Computed values

We ran vdW-DF3-opt2 on TiTeS (P3m1) and found that its magnetic moment is 0.00 μB/atom.